DFT results

Task: estimate the r2SCAN+rVV10 result for the etch step (*O)(*Si)(*SiH)SiH + H2O2(g) → (*O)(*Si)SiH(OH) + *SiH(OH) (H2O2 breaking the Si-Si dimer bond; O inserted in one of its back bonds) on silicon (100)-(2×1) with a single hydrogen on each dimer atom (lateral cell area of 1.18 nm²).
Answer: ZPE correction to the reaction energy (separated reactants → product) 0.07 eV

Q: What does r2SCAN+rVV10 give for the reaction Mg-O + H2O → Mg-OH + H-O of one molecule with one Mg-O bond in MgSiO₃ in the amorphous state (one typical site with d(Mg–O) = 1.99 Å, CN(attacked Mg) = 5 O, CN(leaving O) = 1 Si + 2 Mg, angles at O = 121° and 145° to this bond) (remark: a learned potential made the glass; other bonds change too; the attacked bond doesn't fully break; the product is barely a minimum)?
A: The zero-point contribution to the energy of reaction (referenced to the isolated molecule and pristine glass) is 0.13 eV.

Task: estimate the r2SCAN+rVV10 result for the reaction Cl* + H* → HCl(g) (recombinative desorption) at two neighbouring atoms of a step's edge (Ge-Cl and Ge-H) on otherwise H-saturated Si(001)(2×1) containing SB steps without rebonding (4.73 nm² slab cell) (remark: a state with two lone dangling bonds may have a lower, spin-polarized form; its electronic state is in doubt).
Answer: zero-point correction to ΔE_rxn, to the separated products -0.06 eV

Q: What does r2SCAN+rVV10 give for the reaction O-H* + O-W(NtBu)2(NMe2)* → (O)2W(NtBu)2* + HNMe2 (later ligand exchange; following O-H* + W(NtBu)2(NMe2)2 → O-W(NtBu)2(NMe2)* + HNMe2; the grafted W is bonded to one O of the surface) on OH-terminated amorphous SiO₂ (4.1 OH/nm²) (1.45 nm² slab cell) (remark: may be largely strain; one patch of a glass that a learned potential made)?
A: The zero-point correction to ΔE_rxn, to the separated products is -0.03 eV.

Task: estimate the r2SCAN+rVV10 result for the etch step (*NH)2(*O)SiF + HF(g) + H2O(g) → (*NH)(*O)SiF2 + *NH2 + H2O(g) (HF breaking the Si-N back bond, with H2O as the proton's relay) on amorphous Si₂N₂O with NH₂, OH and NH surface densities of 1.7, 3.4 and 3.4 nm⁻², respectively (before its 1.71 Å bond breaks, the reacting Si has bonded neighbors F at 1.59 Å, O at 1.64 Å and N at 1.69 and 1.71 Å, simulation cell area 1.18 nm²) (remark: its edge-sharing tetrahedra may be unusually reactive; one patch of a glass that a learned potential made; one site of one small amorphous model; the surface is metastable, as it has a lower form).
Answer: zero-point vibrational energy (ZPVE) correction to the reaction energy, with reactants and products at infinite separation 0.11 eV

Q: What does r2SCAN+rVV10 give for the reaction Al-O + CH3OH → Al-OCH3 + H-O of one molecule with one Al-O bond in Al₂O₃ in the amorphous state (for cleavage of one 2.08 Å bond selected for a low transition-state energy, where the attacked Al has 5 O neighbors and the departing O has 3 Al neighbors, with angles of 88° and 125° to the bond at that O) (remark: a learned potential made the glass; other bonds change too; the attacked bond doesn't fully break)?
A: The zero-point contribution to the energy of reaction (referenced to the isolated molecule and pristine glass) is 0.14 eV.

Task: estimate the r2SCAN+rVV10 result for the etch step (*Ge)GeCl3 + Cl2(g) → *GeCl + GeCl4(g) (Cl2 breaking the last Ge-Ge back bond; once the site has reacted with 2 Cl2) on Ge(100)-(2×1), with one Cl on each dimer atom (1.28 nm² cell) (remark: includes the strain of a crowded layer).
Answer: ZPE(separated products) − ZPE(separated reactants) 0.03 eV

Task: estimate the r2SCAN+rVV10 result for the etch step (*N)SiF3 + HF(g) + NH3(g) → *NH + NH3(g) + SiF4(g) (HF breaking the last Si-N back bond, with NH3 as the proton's relay; once the site has reacted with 2 HF; the site also has a dative bond to *NH2) on amorphous Si3N4 with 4.3 NH2 and 4.3 NH per nm² (at the Si that starts bonded to F at 1.61, F at 1.61, F at 1.63, N at 1.73 and N at 2.15 Å, whose 1.73 Å bond breaks, 1.16 nm² cell) (remark: its edge-sharing tetrahedra may be unusually reactive; one patch of a glass that a learned potential made; one site of one small amorphous model; the surface is metastable, as it has a lower form).
Answer: zero-point vibrational energy (ZPVE) correction to the reaction energy, with reactants and products at infinite separation 0.06 eV

Task: estimate the r2SCAN+rVV10 result for the reaction Cl* + H* → HCl(g) (recombinative desorption) at the two atoms of one dimer (Si-Cl and Si-H) on Si(001)-(2×1):H with one Ga atom in the nearest like top-layer position not directly bonded to the reaction site, which is itself not part of the H coverage (no Ga–H bond, A = 2.36 nm²).
Answer: zero-point correction to ΔE_rxn, to the separated products -0.08 eV

Task: estimate the r2SCAN+rVV10 result for the reaction Cl* + H* → HCl(g) (recombinative desorption) at neighbouring atoms of two dimers in one row (Si-Cl and Si-H) on otherwise clean Si(001)-2×1 with one As atom as the first atom's dimer partner (2.36 nm² slab cell).
Answer: zero-point correction to ΔE_rxn, to the separated products -0.08 eV

Q: What does r2SCAN+rVV10 give for the reaction Ge2H6(g) → GeH3* + GeH3* (dissociative adsorption; GeH3 goes to the Ge atom and GeH3 to the Si atom) at the two atoms of one dimer (bare Si and bare Ge) on H-terminated Si₀.₇₅Ge₀.₂₅(001)-(2×1) apart from the reaction site, pseudomorphically strained to Si (−1.0%) (2.36 nm² slab cell) (remark: one random arrangement of the alloy; other bonds change too; the product isn't quite the equation's)?
A: The ZPE correction to the reaction energy, separated reactants → product is -0.02 eV.

Q: What does r2SCAN+rVV10 give for the reaction TiCl4 → TiCl3* + Cl* (dissociative adsorption) on Mo(110)-(2×1)-O surface (0.5 ML, threefold hollow sites) (1.12 nm² slab cell)?
A: The ZPE correction to the reaction energy, separated reactants → product is 0.02 eV.

Q: What does r2SCAN+rVV10 give for the etch step *TiCl2 + *O + HF(g) + HF(g) → *TiCl2-F + *O-H + HF(g) (HF splitting its H-F bond over TiCl2 and O, with a second HF as the proton's relay) on chlorinated rutile TiO2(110), with 2.6 terminal Cl and 2.6 bridging Cl per nm² (at a site where one Ti atom starts bonded to O at 1.83, O at 1.84, O at 1.96, O at 2.01, Cl at 2.47, Cl at 2.50 Å, 1.15 nm² cell) (remark: includes the strain of a crowded layer; other bonds change too; sensitive to the slab's thickness; the product isn't quite the equation's)?
A: The ZPE(separated products) − ZPE(separated reactants) is 0.14 eV.

Q: What does r2SCAN+rVV10 give for the reaction MoO2Cl2 → MoO2Cl* + Cl* (dissociative adsorption) on bare Ti(0001) (1.19 nm² cell) (remark: other bonds change too; r2SCAN+rVV10's magnetism here may be an artefact)?
A: The ZPE correction to the reaction energy, separated reactants → product is 0.01 eV.

Q: What does r2SCAN+rVV10 give for the etch step CCl4(g) → CCl (on 2 Si and 1 Ti) + Cl (on 1 Si and 1 Ti) + 2 Cl (each on 1 Ti) (CCl4 breaking its C-Cl bond) on bare C54-TiSi2(001) (1.57 nm² cell) (remark: the surface is metastable, as it has a lower form)?
A: The ZPE correction to the reaction energy (separated reactants → product) is -0.03 eV.

Task: estimate the r2SCAN+rVV10 result for the etch step *Ga + *OH + HI(g) → *Ga-I + H2O(g) (HI turning OH into H2O) on (0001) surface of GaN with three quarters of the topmost gallium atoms capped by OH and the remainder by H₂O (lateral cell area of 1.05 nm²) (remark: the polar slab has an unscreened field; the surface is metastable, as it has a lower form).
Answer: ZPE(separated products) − ZPE(separated reactants) 0.08 eV